Simulation summary

Q: What does HISS + one-dimensional multiphonon theory with HSE06 coupling give for C on Al's site in α-Al2O3 (R-3c) (net spin 1 μB at charge -2 and 2 μB at charge -3) (remark: one charge is never the lowest (negative U); the spin is unsure; such values missed their lab check badly, and real capture can be far faster)?
A: The direct multiphonon electron capture cross-section at 300 K, charge state -2 is 5.4e-20 cm².

Task: estimate the DD-r2SCAN + one-dimensional multiphonon theory with HSE06 coupling result for a Fe substitutional on Zr in m-ZrO2 (spin magnetic moments of 5 and 4 μB in charge states +1 and 0, respectively) (remark: the spin is unsure; a lower electronic state was found; the host also self-traps holes; from an extrapolated curve; near or past the s-wave limit, so it only shows fast capture; such values missed their lab check badly, and real capture can be far faster).
Answer: hole capture cross section by direct multiphonon emission at 300 K for the defect in charge state 0 4.6e-14 cm²

Q: What does HSE06 + one-dimensional multiphonon theory give for a Ba substitutional on Hf neighboring a H interstitial defect in monoclinic HfO2 (No. 14) (spin magnetic moments of 1 and 0 μB in charge states -2 and -3, respectively) (remark: one charge is never the lowest (negative U); such values missed their lab check badly, and real capture can be far faster)?
A: The direct multiphonon electron capture cross-section at 300 K, charge state -2 is 1.4e-20 cm², the direct multiphonon electron capture cross-section at 150 K, charge state -2 is 1.6e-22 cm², the direct multiphonon electron capture cross-section at 450 K, charge state -2 is 1.5e-19 cm², the electron capture coefficient Cn at 300 K by direct multiphonon capture, initial charge state -2 is 1.3e-13 cm³/s and the activation energy of the electron capture cross-section near 300 K, charge state -2 is 0.16 eV.

Q: What does HSE06 + one-dimensional multiphonon theory give for a vanadium substitutional on Ti in anatase (TiO2) (spin magnetic moments of 1 and 2 μB in charge states 0 and -1, respectively) (remark: the host also self-traps holes; from an extrapolated curve; other routes probably dominate; depends on where the coupling is taken; such values missed their lab check badly, and real capture can be far faster)?
A: The hole capture cross section by direct multiphonon emission at 300 K for the defect in charge state -1 is 5e-23 cm², the hole capture cross section by direct multiphonon emission at 150 K for the defect in charge state -1 is 2.3e-23 cm², the hole capture cross section by direct multiphonon emission at 450 K for the defect in charge state -1 is 2.6e-22 cm², the hole trapping coefficient at 300 K via direct multiphonon emission, trap charge state -1 prior to capture is 4.8e-16 cm³/s and the apparent activation energy Eσ for hole capture at charge -1, from the cross-section near 300 K is 0.07 eV.

Q: What does HSE06 + one-dimensional multiphonon theory give for N on O's site in hexagonal La2O3 (P-3m1) (net spin 0 μB at charge +5 and 1 μB at charge +4) (remark: an unsure charge correction; the host also self-traps holes; the repulsion is overstated; such values missed their lab check badly, and real capture can be far faster)?
A: The hole capture cross section by direct multiphonon emission at 300 K for the defect in charge state +4 is 5.7e-23 cm², the hole capture cross section by direct multiphonon emission at 450 K for the defect in charge state +4 is 3.8e-22 cm², the hole trapping coefficient at 300 K via direct multiphonon emission, trap charge state +4 prior to capture is 4.5e-16 cm³/s and the apparent activation energy Eσ for hole capture at charge +4, from the cross-section near 300 K is 0.13 eV.

Task: estimate the DD-r2SCAN + one-dimensional multiphonon theory with HSE06 coupling result for a vacancy on the In sublattice neighboring a F interstitial defect in bixbyite In2O3 (6-coordinate In site, mean In–O bond length 2.19 Å, spin-only moments 2 μB (charge 0) and 1 μB (charge -1)) (remark: the same atoms are lower as another defect; one charge is never the lowest (negative U); other routes probably dominate; such values missed their lab check badly, and real capture can be far faster).
Answer: direct multiphonon electron capture cross-section at 300 K, charge state 0 5.9e-18 cm²

Task: estimate the DD-r2SCAN + one-dimensional multiphonon theory with HSE06 coupling result for a Zr substitutional on Si neighboring a H interstitial defect in quartz (SiO2) (No. 154) (net magnetization 1 μB (q = 0), 0 μB (q = -1), metastable geometry for q = 0) (remark: one charge is never the lowest (negative U); one vibration describes it poorly; depends on where the coupling is taken; such values missed their lab check badly, and real capture can be far faster).
Answer: direct multiphonon electron capture cross-section at 300 K, charge state 0 1e-17 cm²

Task: estimate the r2SCAN + one-dimensional multiphonon theory with HSE06 coupling result for a P substitutional on N neighboring a F interstitial defect in wurtzite GaN (spin magnetic moments of 0 and 1 μB in charge states +1 and 0, respectively) (remark: one charge is never the lowest (negative U); one vibration describes it poorly; other routes probably dominate; such values missed their lab check badly, and real capture can be far faster).
Answer: direct multiphonon electron capture cross-section at 300 K, charge state +1 3.3e-17 cm²

Task: estimate the HISS + one-dimensional multiphonon theory with HSE06 coupling result for N on Si's site next to Pt on Si's site in diamond cubic Si (Fd-3m) (net spin 0 μB at charge +1 and 1 μB at charge 0) (remark: one charge is never the lowest (negative U); other routes probably dominate; such values missed their lab check badly, and real capture can be far faster).
Answer: hole capture cross section by direct multiphonon emission at 300 K for the defect in charge state 0 4.3e-20 cm²

Q: What does HSE06 + one-dimensional multiphonon theory give for a C substitutional on Si neighboring a C substitutional on Si in beta-Si3N4 (net magnetization 1 μB (q = -1), 0 μB (q = -2), metastable geometry for q = -1) (remark: one charge is never the lowest (negative U); the carrier changes its orbital on the way; from an extrapolated curve; near or past the s-wave limit, so it only shows fast capture; such values missed their lab check badly, and real capture can be far faster)?
A: The hole capture cross section by direct multiphonon emission at 300 K for the defect in charge state -2 is 1.5e-13 cm², the hole capture cross section by direct multiphonon emission at 150 K for the defect in charge state -2 is 2.8e-13 cm², the hole capture cross section by direct multiphonon emission at 450 K for the defect in charge state -2 is 1.3e-13 cm², the hole trapping coefficient at 300 K via direct multiphonon emission, trap charge state -2 prior to capture is 1.8e-06 cm³/s and the apparent activation energy Eσ for hole capture at charge -2, from the cross-section near 300 K is -0.02 eV.

Task: estimate the HSE06 + one-dimensional multiphonon theory result for a N substitutional on O in MgO (No. 225) (spin magnetic moments of 2 and 1 μB in charge states +1 and 0, respectively) (remark: the carrier changes its orbital on the way; such values missed their lab check badly, and real capture can be far faster).
Answer: hole capture cross section by direct multiphonon emission at 300 K for the defect in charge state 0 1.2e-14 cm², hole capture cross section by direct multiphonon emission at 150 K for the defect in charge state 0 1.8e-14 cm², hole capture cross section by direct multiphonon emission at 450 K for the defect in charge state 0 9.3e-15 cm², hole trapping coefficient at 300 K via direct multiphonon emission, trap charge state 0 prior to capture 9.6e-08 cm³/s and apparent activation energy Eσ for hole capture at charge 0, from the cross-section near 300 K -0.02 eV

Task: estimate the DD-r2SCAN + one-dimensional multiphonon theory with HSE06 coupling result for interstitial H in 2H-WSe2 (P63/mmc) (net spin 0 μB at charge +1 and 1 μB at charge 0) (remark: from an extrapolated curve; near or past the s-wave limit, so it only shows fast capture; such values missed their lab check badly, and real capture can be far faster).
Answer: direct multiphonon electron capture cross-section at 300 K, charge state +1 3.3e-13 cm²

Task: estimate the HISS + one-dimensional multiphonon theory with HSE06 coupling result for an Os substitutional on Cd in zinc-blende CdTe (spin magnetic moments of 1 and 2 μB in charge states +1 and 0, respectively) (remark: the spin is unsure; from an extrapolated curve; other routes probably dominate; such values missed their lab check badly, and real capture can be far faster).
Answer: direct multiphonon electron capture cross-section at 300 K, charge state +1 3.2e-21 cm² and hole capture cross section by direct multiphonon emission at 300 K for the defect in charge state 0 2e-20 cm²

Task: estimate the HSE06 + one-dimensional multiphonon theory result for a vanadium substitutional on Si neighboring a H interstitial defect in 4H-SiC (quasi-cubic Si site, spin moment 1 μB in charge state -1 and 2 μB in charge state -2) (remark: such values missed their lab check badly, and real capture can be far faster).
Answer: direct multiphonon electron capture cross-section at 300 K, charge state -1 4e-18 cm², direct multiphonon electron capture cross-section at 150 K, charge state -1 1.1e-18 cm², direct multiphonon electron capture cross-section at 450 K, charge state -1 7.4e-18 cm², electron capture coefficient Cn at 300 K by direct multiphonon capture, initial charge state -1 7.8e-11 cm³/s and activation energy of the electron capture cross-section near 300 K, charge state -1 0.04 eV

Q: What does HISS + one-dimensional multiphonon theory with HSE06 coupling give for a Bi substitutional on Hf in zircon-type HfSiO4 (spin magnetic moments of 1 and 0 μB in charge states 0 and -1, respectively) (remark: other routes probably dominate; such values missed their lab check badly, and real capture can be far faster)?
A: The hole capture cross section by direct multiphonon emission at 300 K for the defect in charge state -1 is 1.1e-22 cm².

Q: What does r2SCAN + one-dimensional multiphonon theory with HSE06 coupling give for Sb on Hf's site in HfZrO4 (Pc) (net spin 1 μB at charge 0 and 0 μB at charge -1) (remark: one charge is never the lowest (negative U); such values missed their lab check badly, and real capture can be far faster)?
A: The direct multiphonon electron capture cross-section at 300 K, charge state 0 is 2.5e-19 cm².